{"compound": "VPd6Te", "space_group": "P4/mmm", "method": "DFT (r2SCAN)", "states at Fermi level with spin-orbit coupling [per eV per atom]": 0.74}
{"compound": "hexagonal KAgTe", "space_group": "P6_3/mmc", "method": "r2SCAN+rVV10", "energy of formation [eV per atom]": -0.74}
{"compound": "monoclinic Ba3Er2Cu2PtO10", "space_group": "C2/m", "method": "DFT (r2SCAN)", "energy of formation [eV per atom]": -2.44}
{"compound": "orthorhombic LiCoP3O9", "space_group": "P2_12_12_1", "method": "r2SCAN+U", "net moment [μB per atom]": 0.21}
{"compound": "orthorhombic YHfZn4", "space_group": "Pmmm", "method": "DFT (r2SCAN)", "wavelength (dip in reflectance) [nm]": 420, "reflectance (dip in reflectance) [%]": 36}
{"compound": "rhombohedral Hf2Zn2C", "space_group": "R-3m", "method": "DFT (r2SCAN)", "colour CIELAB (L*)": 84, "colour CIELAB (a*)": 1, "colour CIELAB (b*)": 6, "colour CIELAB (C*)": 6}
{"compound": "monoclinic Mg2PdH4", "space_group": "C2/c", "method": "r2SCAN with spin–orbit coupling", "r2SCAN gap with the coupling [eV]": 2.04}
{"compound": "monoclinic BiSnO2F", "space_group": "P2_1/m", "method": "DFT (r2SCAN)", "energy of formation [eV per atom]": -1.67}